With HISS, we obtain for the (110) surface of PaO2 (space group Fm-3m) (5.7 Å film) a computed band gap of 0.0 eV.